Computed values

- Ru(CH3C(O)CC(CH3)O) adsorbed on Ru/Si-terminated CsCl-type RuSi(110): rev-vdW-DF2 Ru-O bond length within the adsorbate 2.06 Å, longest C-O bond length within the adsorbate 1.33 Å